Calculated properties

Formula, Symmetry, System, Method, Typical d_NN(W–W) [Å], Typical d_NN(W→Mo) [Å], Typical d_NN(Mo–Mo) [Å]
molybdenum (Mo), #229, "randomly placed W atoms on Mo sites, defect-to-lattice-site ratio 25.0:100", DFT-PBEsol, 2.71, 2.71, 2.70